r2SCAN+rVV10 gives the reaction HfCp(NMe2)3 → C11H22HfN3* + H* (by C-H scission; HfCp(NMe2)3 = (cyclopentadienyl)tris(dimethylamido)hafnium) at a full inhibitor layer of benzotriazole (bound by benzotriazole → C6H5N3*; 1.9 per nm²), less one molecule per cell, on bare Ru(0001) (1.57 nm² cell) (remark: a spectator ligand has slipped on or left its metal) a C–H distance between the reacting atoms in the transition state of 1.52 Å, a H–Ru distance between the reacting atoms in the transition state of 1.69 Å and a C–Ru distance between the reacting atoms in the transition state of 2.31 Å.